Calculated properties

* HgIn2SeTe3 [P1]: optPBE-vdW hole conductivity effective mass (directional harmonic mean) 0.133 m₀
* Ba3SiSe5 [#140]: mBEEF hole conductivity effective mass (directional harmonic mean) 0.642 m₀
* Ba3As2Sb [P-62m]: r2SCAN+D3(BJ) hole conductivity effective mass (directional harmonic mean) 0.684 m₀
* Ga2MgS3Se [#1]: SOGGA hole conductivity effective mass (directional harmonic mean) 0.584 m₀
* MgGa2O4 [Cmcm]: optB88-vdW (remark: doubtful) hole conductivity effective mass (directional harmonic mean) 1.584 m₀
* InSnRbCl6 [#149]: optPBE-vdW hole conductivity effective mass (directional harmonic mean) 3.598 m₀
* Al3GaIn2Sb6 [#21]: r2SCAN hole conductivity effective mass (directional harmonic mean) 0.132 m₀
* CsAlSe2 [Ama2]: EV93 (remark: doubtful) hole conductivity effective mass (directional harmonic mean) 2.453 m₀
* CsFeF6 [R-3m]: PBEsol (remark: doubtful) hole conductivity effective mass (directional harmonic mean) 5.454 m₀
* ZrIrSb [F-43m]: LDA hole conductivity effective mass (directional harmonic mean) 0.367 m₀, Voigt–Reuss–Hill shear modulus 80.43 GPa, isotropic Young's modulus in the Voigt–Reuss–Hill (VRH) scheme 210.4 GPa, elastic modulus C11 281.1 GPa, elastic modulus C12 133.3 GPa
* bismuth niobate [#141]: PBEsol hole conductivity effective mass (directional harmonic mean) 0.636 m₀, Voigt–Reuss–Hill shear modulus 33.90 GPa, isotropic Young's modulus in the Voigt–Reuss–Hill (VRH) scheme 93.08 GPa, elastic modulus C11 206.0 GPa, elastic modulus C12 56.39 GPa
* RhLiSe2 [#166]: PBEsol hole conductivity effective mass (directional harmonic mean) 1.794 m₀
* NiZn5O6 [#12]: AK13 hole conductivity effective mass (directional harmonic mean) 1.177 m₀, maximum atom-resolved spin moment 1.634 Bohr magnetons
* Ca2NaRbP2 [#99]: r2SCAN hole conductivity effective mass (directional harmonic mean) 0.829 m₀
* Al2Ga3InP6 [#156]: PBEsol hole conductivity effective mass (directional harmonic mean) 0.343 m₀, Voigt–Reuss–Hill shear modulus 44.53 GPa, isotropic Young's modulus in the Voigt–Reuss–Hill (VRH) scheme 113.0 GPa, elastic modulus C11 145.7 GPa, elastic modulus C12 54.18 GPa
* Al5PAs3Sb [#160]: PBEsol hole conductivity effective mass (directional harmonic mean) 0.275 m₀, Voigt–Reuss–Hill shear modulus 37.68 GPa, isotropic Young's modulus in the Voigt–Reuss–Hill (VRH) scheme 95.77 GPa, elastic modulus C11 126.6 GPa, elastic modulus C12 43.84 GPa
* HgMgSi2P4 [#82]: r2SCAN (remark: doubtful) hole conductivity effective mass (directional harmonic mean) 0.402 m₀
* WAu2S4 [#121]: optB88-vdW hole conductivity effective mass (directional harmonic mean) 0.634 m₀
* rock-salt NaBr [Fm-3m]: LDA+SOC hole conductivity effective mass (directional harmonic mean) 0.854 m₀
* Zn3Hg2S3Se2 [#160]: r2SCAN+D3(BJ) hole conductivity effective mass (directional harmonic mean) 0.255 m₀
* ordered Mg0.75Zn0.25Se [#215]: HLE16 hole conductivity effective mass (directional harmonic mean) 0.688 m₀
* YRa2SbO6 [#225]: r2SCAN (remark: doubtful) hole conductivity effective mass (directional harmonic mean) 1.549 m₀
* GaCsSe2 [#15]: HSE06 hole conductivity effective mass (directional harmonic mean) 1.495 m₀
* Al2PTaO8 [#65]: TASK hole conductivity effective mass (directional harmonic mean) 1.855 m₀
* CdSc2O4 [#160]: r2SCAN hole conductivity effective mass (directional harmonic mean) 1.658 m₀
* K3CsH3Br [#47]: PBEsol (remark: doubtful) hole conductivity effective mass (directional harmonic mean) 1.412 m₀
* TaLi2NaO4 [#12]: r2SCAN (remark: doubtful) hole conductivity effective mass (directional harmonic mean) 1.271 m₀
* KSbTe2 [R3m]: r2SCAN hole conductivity effective mass (directional harmonic mean) 0.817 m₀
* SiCO4 [#1]: r2SCAN (remark: doubtful) hole conductivity effective mass (directional harmonic mean) 4.040 m₀
* Mg3PbSeTe3 [#156]: GLLB-SC (remark: doubtful) hole conductivity effective mass (directional harmonic mean) 0.825 m₀
* Ba2MgF6 [P-3m1]: r2SCAN hole conductivity effective mass (directional harmonic mean) 1.756 m₀
* Sr2GeTe2F2 [#115]: PBEsol+SOC hole conductivity effective mass (directional harmonic mean) 0.522 m₀